Simulation summary

[HSE06] YbPo (Fm-3m): calculated E_g (direct) = 1.611 eV
[HSE06] Ba6SiGeO2 (I-42m), +3% uniaxial strain along [110], other dimensions held: calculated E_g (direct) = 0.331 eV
[mTASK] Bi4As2Te3 (P-3m1): calculated E_g (direct) = 0.791 eV
[r2SCAN] rock-salt strontium oxide (Fm-3m): calculated E_g (direct) = 3.847 eV [expt.: smallest direct gap = 5.79 eV (NaCl structure, 2 K, at X)]
[PBEsol] MgPo (magnesium polonide) (F-43m): calculated E_g (direct) = 1.077 eV
[rVV10] C14H18Au2Cl4N2 (C2/m), +1.5% biaxial strain in (001), no Poisson relaxation: calculated E_g (direct) = 1.218 eV
[DD-r²SCANH] SnH4 (stannane) (C2/c): calculated E_g (direct) = 8.023 eV
[HSE06+D3(BJ)] C14H14N4O4 (P-1): calculated E_g (direct) = 3.186 eV